With r2SCAN+D4, we obtain for AsTe2 (C2/m, monoclinic) a formation energy of 0.1 eV/atom.
With rev-vdW-DF2, we obtain for HgC8F15 (P-1, triclinic) a formation energy of -1.1 eV/atom.
Calculations on NaPtGa2 (Pnma, orthorhombic) with r2SCAN+rVV10 yield a formation energy of -0.5 eV/atom.
Calculations on Cu3Sn2Ta2O12 (Pn-3) with r2SCAN+U yield a formation energy of -2.0 eV/atom.